* beta-trisilicon tetranitride, complex formed by a Mg substitutional on Si and an O substitutional on N, charge -1, on the N site with 3 Si at 1.73 Å, atom: N with 2 Si at 1.65 Å and 1 Mg at 1.93 Å, 1.9 Å from the defect: HSE06 ΔSCF on r²SCAN geometries (remark: such values missed their lab check) core-level N 1s binding-energy shift (relative to the same site in the perfect crystal) -2.17 eV, core-level N 1s binding-energy shift (relative to the mean over N's sites in the perfect crystal) -2.07 eV
* α-cristobalite SiO2(101) with 4.9 single silanols per nm², N atom (in C6H20HfN3O3Zr; bonded to 2 C and Zr; one of 3 alike) of the adsorbed product of the step Hf-O-H* + Zr(NMe2)4 → Hf-O-Zr(NMe2)3* + HNMe2 (earlier: HfCl4 binds at O-H and loses Cl as HCl, then H2O replaces the grafted group's Cl with OH, releasing HCl (three times)), coverage 0.61 per nm²: r²SCAN ΔSCF on r²SCAN+rVV10 geometries (remark: not checked against measurements; the product may have lower forms) core-level N 1s binding-energy shift (relative to N bonded to 2 C and Zr in gaseous Zr(NMe2)4) 0.14 eV, initial-state part of the N 1s shift (relative to N bonded to 2 C and Zr in gaseous Zr(NMe2)4) 0.74 eV, final-state (screening) part of the N 1s shift (relative to N bonded to 2 C and Zr in gaseous Zr(NMe2)4) -0.60 eV
* a-HfO2 with OH coverage of 6.7 nm⁻², N atom (bonded to 2 C and Sn; accepting an H bond from O) of intact adsorbed Sn(NMe2)4, 0.84 nm⁻² coverage: HSE06 ΔSCF on r²SCAN+rVV10 geometries (remark: not checked against measurements; one small patch, and a learned potential made the glass; at best metastable, as a reacted form is lower; a bond of the surface opens) core-level N 1s binding-energy shift (relative to N bonded to 2 C and Sn in gaseous Sn(NMe2)4) -0.15 eV
* hexagonal gallium(III) nitride, H in an interstitial position, charge +1, atom: N with 1 H at 1.01 Å and 3 Ga at 1.95 Å, 1.0 Å from the defect: HSE06 ΔSCF on r²SCAN geometries (remark: such values missed their lab check) core-level N 1s binding-energy shift (relative to the perfect crystal) 1.33 eV